Computed values

[a mean-field microkinetic model on rev-vdW-DF2 (worse than guessing on published processes)] thermal ALD of Ni on Ni(111) using NiCl2 and SiH(CH3)3, doses: 10 Pa for 2 s then 100 Pa for 10 s, with 5 s purges (remark: this model missed its lab check; growth may be false or begin too cold, as the functionals may put it too far downhill; saturation is unsure, as dense layers rebuild the surface; no growth of Ni, with solid C favoured): net growth per cycle (GPC) of Ni at 300 °C = 0.00 atoms/nm², net growth per cycle (GPC) of Ni at 400 °C = 0.00 atoms/nm²
[DFT-HSE06] interstitially incorporated H close to where an amorphous Al2O3 film meets bixbyite-phase In2O3(001), depth 2.3 Å in bixbyite In2O3 (from interface 1), 1 O neighbours at q = +1, 2 In neighbours at q = -1 (remark: one site in one model): net spin polarization N↑ − N↓ in charge state 0 = 1 μ_B, partial charge of the hydrogen atom from intrinsic atomic orbitals, charge state 0 = 0.06 e, highest Hirshfeld atomic spin density, on H, q = 0 = 0.46 μ_B
[PBEsol ΔSCF on r2SCAN+rVV10 geometries] clean AlN(10-10) surface, surface Al atom (bonded to 3 N, and to Cl of the adsorbate; level with the adsorbate-free surface's top heavy atom) beside reacted SiHCl3 (split into Cl2HSi (on Al and N) and Cl (on Al)), adsorbed at an areal density of 1.08/nm² (remark: its lab check passed, but had no case like this; its calibration, in a metal, may not carry over; other products may be lower): Al 2p3/2 binding energy (referenced to the vacuum level of the adsorbate-free surface, calibrated to one measured line) = 78.64 eV
[PBEsol on HSE06 geometries] amorphous Al2O3 on an amorphous InGaZnO4 substrate, O vacancy with added S (charge +2; 0.7 Å into the amorphous InGaZnO4 from the interface; nearest its centre are S at 0.0 Å, O at 1.7 Å and In at 2.4 Å) in a stack (remark: atoms' shifts narrowly missed their lab check; one small model of the interface; includes a wider rearrangement of the stack; atoms move off their sites): change in initial-state O 1s binding energy caused by the defect at one atom 3.3 Å from its centre = 0.26 eV, change in initial-state Al 2p binding energy caused by the defect at one atom 3.3 Å from its centre = 0.30 eV, change in initial-state Ga 2p binding energy caused by the defect at one atom 3.5 Å from its centre = 0.31 eV, change in initial-state Zn 2p binding energy caused by the defect at one atom 3.5 Å from its centre = 0.19 eV